First-principles data

compound; space group; functional; result
IrNbO7Ta; Cc, #9; r2SCAN+rVV10; "largest atom-resolved magnetic moment 0.25 μ_B; saturation magnetization 0.00 T; abs(P(EF)) 0.00 %; min(E_non-FM) − EFM -11 meV per magnetic atom"
B2Fe2Ir; P4/mbm, #127; r2SCAN meta-GGA; "elastic shear modulus 127 GPa; elastic modulus 322 GPa"